## Mo2N5W3 (P-6m2), under uniaxial strain of +0.8% in the [11-20] direction
DFT (LDA) results
calculated band gap: 0.00 eV

## Ca2H3NO6 (P-62m)
GW (G0W0@PBE) results
calculated band gap: 6.28 eV

## o-PRuZr, under uniaxial strain of -0.5% in the [001] direction
DFT-r2SCAN results
longest distance from P to its first shell of neighbours: 2.765 Å
mean transverse strain: 0.159 %

## AlIn3O6 (R3)
DFT-PBE results
hole mass (harmonic mean over directions): 2.492 m_e

## rocksalt SeSr (Fm-3m), under uniaxial strain of +1.2% in the [001] direction
PBE0 results
calculated smallest direct gap: 4.535 eV
lab value: unstrained SeSr (NaCl structure, Fm-3m): smallest direct gap = 4.47 eV (2 K, at X)

## Cd4S3Se (P3m1), -1.5% (0001) biaxial strain
optB88-vdW results
calculated band gap: 0.58 eV

## α-N4Si3, +3% (11-20) biaxial strain
PET-OMat-S (machine-learned potential) results
energy relative to the unstrained cell: 26.20 meV/atom
mean in-plane stress, positive in tension: 12.82 GPa

## AsO10PSb2 (C2), under uniaxial strain of -1.5% in the [001] direction
DFT-PBE results
electron effective mass: 0.54 electron masses